Calculated properties

Mg6SSe5 [C2/m], Sb substituting for S, 1 in 4 by PBEsol+SOC (remark: doubtful) => net magnetic moment of the simulation cell (spin only) 0.313 μB, maximum atom-resolved spin moment 0.056 μB, magnitude of the largest atomic orbital magnetic moment 0.016 μB
SrIn2I4 [C2/m], substitutional Te on the I site (3-fold site), site fraction 1/20 by BEEF-vdW => net magnetic moment of the simulation cell (spin only) 1.003 μB, maximum atom-resolved spin moment 0.254 μB
MnPt3O6 [Cmmm], neutral O vacancy (3-fold site), 30-atom simulation cell by LDA (remark: not the ground state; doubtful: the moment doesn't fit the electron count, so bands are partly filled on this k-mesh) => net magnetic moment of the simulation cell (spin only) 13.42 μB, maximum atom-resolved spin moment 4.354 μB
MgCd5S6 [R3], substitutional Sb on the S site (site 4 of 4), doped with 16.7% antimony by r²SCAN => net magnetic moment of the simulation cell (spin only) 1 μB, maximum atom-resolved spin moment 0.328 μB
Cs4Ti3S14 [C2/c], substitutional Nb on the Ti site (8-fold site), site fraction 1/6 by PBEsol+SOC => net magnetic moment of the simulation cell (spin only) 1.006 μB, maximum atom-resolved spin moment 0.397 μB, magnitude of the largest atomic orbital magnetic moment 0.003 μB
BaMg2S3 [Immm], neutral Ba vacancy, 30-atom simulation cell by HSE06 (remark: doubtful) => net magnetic moment of the simulation cell (spin only) 2 μB
LaPS [Pnma], substitutional Si on the P site, doped with 6.25% silicon by r²SCAN => net magnetic moment of the simulation cell (spin only) 1 μB, maximum atom-resolved spin moment 0.164 μB
BiTeO4 [C2], Sn substituting for Bi (site 3 of 3), 1 in 4 by rMS-RPBEl => net magnetic moment of the simulation cell (spin only) 0.999 μB, maximum atom-resolved spin moment 0.196 μB